{"compound": "monoclinic Tl₈S₃I₂", "space_group": "C2/m", "method": "r²SCAN+rVV10", "bulk modulus [GPa]": 15}